{"compound": "C15 NbCo2", "space_group": "Fd-3m", "system": "W substituting for Nb, 1 in 8", "method": "SCAN", "near-Fermi-level density of states (DOS, window half-width ≈ 0.4 eV) [states/eV per atom]": 1.424}
{"compound": "AlTa2W5", "space_group": "Pm", "method": "MACE-MPA-0 (machine-learned potential)", "shear modulus (VRH average) [GPa]": 92.45, "aggregate Young's modulus Y (VRH) [GPa]": 249.3, "Poisson's ratio (Hill)": 0.348, "polycrystalline longitudinal elastic wave velocity vl [km/s]": 4.887, "aggregate shear-wave velocity VS [km/s]": 2.358, "Debye temperature ΘD from the average sound velocity [K]": 311.0}
{"compound": "tetragonal AlGa2CuSr(100)", "space_group": "I-4m2", "system": "film 6.3 angstroms in thickness", "method": "GGA-PBEsol", "remark": "doubtful", "near-Fermi-level density of states (DOS, window half-width ≈ 0.2 eV) [states/eV per atom]": 0.466}
{"compound": "Mn4FeNi5", "space_group": "P4/mmm", "system": "(110) surface, 7.7 Å film", "method": "GGA-PBEsol", "surface energy per unit area [J/m²]": 2.2}
{"compound": "tetragonal AlMoTaTi", "space_group": "P4mm", "system": "Nb_Ta center, 1 in every 8 substituted", "method": "GGA-PBEsol", "near-Fermi-level density of states (DOS, window half-width ≈ 0.4 eV) [states/eV per atom]": 0.562}
{"compound": "Ta2Si", "space_group": "I4/mcm", "system": "Mn substituting for Si, 1 in 8", "method": "r²SCAN", "substitution energy E_sub [eV]": 1.4}
{"compound": "monoclinic ordered Cs0.2Rb0.8F(010)", "space_group": "C2/m", "system": "film 6.0 angstroms in thickness", "method": "HSE", "ionization potential [eV]": 6.4}
{"compound": "Zn4SiGe3O12", "space_group": "R3", "method": "GGA-PBEsol", "bulk modulus [GPa]": 218}
{"compound": "triclinic ordered Sn0.5Si3Ge2.5C", "space_group": "P1", "system": "As_Ge center (site 1 of 5), 1 in every 10 substituted", "method": "r²SCAN", "near-Fermi-level density of states (DOS, window half-width ≈ 0.4 eV) [states/eV per atom]": 0.130}
{"compound": "tetragonal CuRh2Zr", "space_group": "P4/mmm", "system": "neutral V_Zr center, supercell of 32 atoms", "method": "r²SCAN", "average outward displacement of the defect's nearest neighbors [angstrom]": -0.072, "largest host-atom relaxation distance [angstrom]": 0.081}
{"compound": "Zr2Nb", "space_group": "P4/nmm", "system": "neutral Zr-on-Nb antisite, 24-atom cell", "method": "optB86b-vdW", "near-Fermi-level density of states (DOS, window half-width ≈ 0.4 eV) [states/eV per atom]": 1.497}
{"compound": "CaTaNb2O8", "space_group": "Cm", "method": "GGA-PBEsol", "ΔHf [eV/atom]": -2.8}